At the DFT (r2SCAN) level, slip by 1/3[1-100] on (0001) in AlN in P63mc (in the glide set, under 2% compressive biaxial strain in the plane) (remark: not checked against measurements) shows an unstable stacking energy, atoms relaxed only perpendicular to the fault plane of 2719 mJ/m², a position of the unstable stacking fault as a fraction of the slip vector (normal relaxation only) of 0.5, a theoretical shear strength from the maximum slope of the γ-surface slip path, with relaxation only perpendicular to the slip plane of 48.51 GPa and a γ-surface energy at the full slip vector, atoms relaxed only perpendicular to the slip plane of 155 mJ/m².